formula	space group	case	theory	remark	result
Cu3NbSe3Te	R3m	-	vdW-DF-C09	-	hole mass (harmonic mean over directions) 0.523 m_e
FeGaRhZr	F$\bar{4}$3m, No. 216	-	BLYP	-	density of states within about 0.2 eV of the Fermi level 0.200 states/eV per atom; mean Fermi velocity 2.608 10⁵ m/s; shear modulus (Hill average) 67.75 GPa; Young's modulus (Hill average) 177.7 GPa; elastic constant C11 248.8 GPa; elastic constant C12 111.5 GPa
CPbSi	P$\bar{3}$m1, No. 164	-	DFT-PBEsol	doubtful: the cell is unstable against strain in DFT	elastic constant C11 96.32 GPa; elastic constant C12 40.28 GPa; elastic constant C13 23.37 GPa; elastic constant C33 86.89 GPa; elastic constant C44 -15.77 GPa
Ba$_{2}$InNi$_{2}$	R$\bar{3}$m, No. 166	external pressure of 4 GPa	DFT-r2SCAN	-	volume 28.4 Å³/atom